First-principles data

CV2 [P-3m1, #164], Ge-for-C substitution (Ge(C)), 1 out of 9 by DFT (LDA) => density of states within about 0.4 eV of the Fermi level 0.711 states/eV per atom
LaFeCoB2 [I-4m2, #119] by DFT (r2SCAN) => bulk modulus 140 GPa
cubic antiperovskite Ca3GeO, Si-for-O substitution (SiO), 1 out of 8 by DFT (r2SCAN) (remark: doubtful: the moment doesn't fit the electron count, so bands are partly filled on this k-mesh) => net spin moment of the cell 1.25 μB, largest spin moment on one atom 0.312 μB
Cr3N [P312, #149], neutral He at an interstitial site (He(i)), 24-atom supercell, N-rich conditions by PET-MAD-S 1.6 (machine-learned potential) => formation energy 3.14 eV
InGaAl2P4 [I-4], Ge substituting for Al (site 2 of 2), 1 in 10 by DFT-PBEsol => substitution energy 1.96 eV
In7GaSb8 [Pmm2, #25], neutral antisite Ga on the Sb sublattice (GaSb) (site 2 of 6), 32 atoms per supercell by DFT (r2SCAN) => mean outward shift of the defect site's first shell of neighbours -0.143 Å, largest shift of a host atom 0.148 Å
(311) L12 FePd3 surface [Pm-3m, #221], film thickness 3.5 Å by hybrid DFT (HSE06) (remark: doubtful: it includes the strain energy of another functional's geometry) => surface energy 1.63 J/m2
Sn3Ge2S5Se5 [Cm, #8], freestanding sheet, layer number N = 1 by PBEsol+D3(BJ) (remark: doubtful) => electron affinity 5.28 eV
CaLaGeSn [C2, #5] by hybrid DFT (HSE06) => density of states within about 0.4 eV of the Fermi level 0.483 states/eV per atom
(100) Mg2YIn3 surface [Cmmm, #65], film thickness 9.0 Å by DFT (r2SCAN) => surface energy 0.85 J/m2
ZnGeSbP [I212121] by mBEEF => hole mass (harmonic mean over directions) 0.113 m_e, energy of mixing from ZnGeP2 and ZnGeSb2 in the I-42d structure 71.53 meV/atom
V2CoNiSi2 [R-3m], (11-20) surface, 3.8 Å film by DFT-PBEsol => surface energy 2.13 J/m2
Y2CoAg [P4/mmm, #123] by LDA+SOC (remark: doubtful) => net magnetic moment 0.04 μB/atom
(100) BaZnAlSi2 surface [I-4m2, #119], film thickness 4.4 Å by DFT-PBEsol => work function 3.37 eV
Cu4Mg2TiSnS2Te6 [Cm, #8] by GAM (remark: doubtful: it includes the strain energy of another functional's geometry) => energy of mixing from Cu2MgSnSTe3 and Cu2MgTiSTe3 in the Cm structure 1.880 meV/atom
Ga3AlAs2Sb2 [Cmm2], neutral As vacancy, 32-atom cell, from the pure elements by hybrid DFT (HSE06) (remark: doubtful: it includes the strain energy of another functional's geometry) => formation energy 3.69 eV
(110) Ta3NbC surface [C2/m, #12], film thickness 9.4 Å by hybrid DFT (HSE06) => calculated band gap 0.00 eV
Si13C [Imm2, #44], P-for-Si substitution (PSi) (site 3 of 7), doped with 7.69% phosphorus by DFT (LDA) => calculated gap between filled and empty levels 0.000 eV
Hf3SnO8 [P2, #3], S-for-O substitution (SO) (site 1 of 4), 1 out of 16 by r2SCAN+D3(BJ) (remark: doubtful: it includes the strain energy of another functional's geometry) => substitution energy 4.90 eV
NbSe2Cl2 [P-1, #2], freestanding sheet, layer number N = 1 by vdW-DF3-opt1 => ionization energy 5.45 eV
Pb5SnS4Se2 [P-3m1, #164] by PET-OMat-S (machine-learned potential) => shear modulus (Hill average) 25.21 GPa, Young's modulus (Hill average) 64.50 GPa, elastic constant C11 79.95 GPa, elastic constant C12 26.55 GPa, elastic constant C13 38.89 GPa, elastic constant C33 69.89 GPa
TaMn2S6 [C2/m, #12], freestanding sheet, layer number N = 1 by r2SCAN+rVV10 => work function 5.33 eV
Cd5Hg3S4Se4 [R3m, #160], neutral Hg self-interstitial (Hg(i)), 48 atoms per supercell by hybrid DFT (HSE06) => calculated widest gap near the Fermi level 0.654 eV, calculated gap between filled and empty levels 0.654 eV
BaMg2PtAu [I4mm] by DFT-PBEsol => volume 23.3 Å³/atom
MoSiC2 [P-4m2], neutral Si-on-Mo antisite, 32-atom cell, from the pure elements by DFT (LDA) (remark: doubtful: it includes the strain energy of another functional's geometry) => formation energy -1.51 eV
Cu4In3Sn [Pmm2, #25], Pb-for-In substitution (PbIn) (site 2 of 3), 1 out of 12 by OFR2 => density of states within about 0.4 eV of the Fermi level 0.324 states/eV per atom
diamond-cubic Ge [Fd-3m], Zn substituting for Ge, 1 in 54 by vdW-DF2 => density of states within about 0.4 eV of the Fermi level 0.109 states/eV per atom
HfMoN [P3m1, #156], C-for-N substitution (CN), 1 out of 9 by DFT (r2SCAN) (remark: doubtful) => substitution energy 0.73 eV
Ag4Cu2AsPSe8 [C2, #5] by hybrid DFT (HSE06) (remark: doubtful: it includes the strain energy of another functional's geometry) => energy of mixing from Ag2CuPSe4 and Ag2CuAsSe4 in the I-4 structure 0.238 meV/atom
PbAl2ZrO6 [R3], neutral Zr-on-Pb antisite, 70-atom cell by DFT (r2SCAN) => net spin moment of the cell 2 μB, largest spin moment on one atom 0.548 μB
Al2Si2P3Br3 [P31m], sheet, 1 layer by rev-vdW-DF2 => calculated band gap 2.41 eV
Zr3Pt4Si4 [C2/m], Bi substituting for Si (next to 6 Pt and 3 Zr), 1 in 12 by PET-MAD-S 1.6 (machine-learned potential) => substitution energy 2.95 eV